First-principles data

crystal & space group & case & theory & remark & relaxation volume ΔV$_{rel}$ of the +1 charge state, Fermi energy at the valence band edge [Å³] & relaxation volume at charge +1, Fermi level at the bottom of the conduction band [Å³] \\
\hline
bixbyite In$_{2}$O$_{3}$ & Ia$\bar{3}$ & aluminum on the indium site, charge-state-specific ground-state geometry & HSE06 & not checked against measurements & -10.0 & -4.1 \\